Calculated properties

We ran DFT (r2SCAN) on Ta solute at the Σ3 (112)[1-10] STGB in fcc Cu (one impurity atom per 0.63 nm²) (remark: this method missed its lab check) and found that its minimum segregation energy over all sites, relative to a substitutional site in bulk Cu (negative if bound) is -0.29 eV.